Computed values

crystal, space group, system, theory, remark, result
(101)-oriented alpha-cristobalite SiO2 with 4.9 Q3 Si-OH surface sites per nm², -, "band of the O-H stretch of OH bonded to Ge (one mode per cell) at the reacting site after the step Ge-O-H* + HfCl4 → Ge-O-HfCl3* + HCl (earlier: GeCl4 binds at O-H and loses Cl as HCl, then H2O replaces the grafted group's Cl with OH, releasing HCl (three times)), computational cell 1.6 nm² in area", r2SCAN+rVV10, such values missed their lab check in r2SCAN+rVV10; the product may have lower forms, harmonic vibrational frequency 3757 cm^-1; Morse-corrected vibrational frequency 3570 cm^-1; harmonic frequency ω of the deuterated analog (D for H) 2736 cm^-1
wurtzite GaN, P63mc, "Mn on Ga's site next to Si on Ga's site, charge +1, Cs symmetry, local vibrational mode: the 3rd highest of 8", r2SCAN, may lie within the host's longitudinal optical band, harmonic frequency 774 cm^-1; wavenumber ν̃ in the harmonic approximation (Si-30 replacing Si-28 on the defect's Si site) 770 cm^-1
clean AlN(10-10) slab, -, "band of the C-H stretch of CH3 bonded to N (the 2nd highest in wavenumber of 6 such; 2 modes per cell) at the reacting site after the step Hf(NMe2)4 → Hf(NMe2)3* + NMe2*, computational cell 0.9 nm² in area", rev-vdW-DF2, the product may have lower forms, mean harmonic wavenumber weighted by IR intensity 3056 cm^-1
monoclinic HfO2, P21/c, "Ti on Hf's site next to interstitial O, charge +1, C1 symmetry, local vibrational mode: the only one, mainly a stretch of O-O", r2SCAN, "its lab check passed, but had no case like this", harmonic frequency 957 cm^-1; harmonic wavenumber after ¹⁶O → ¹⁸O isotopic substitution of the defect's oxygen 933 cm^-1; harmonic wavenumber after ¹⁶O → ¹⁸O isotope substitution at an O site 1.39 Å from the defect O atom 929 cm^-1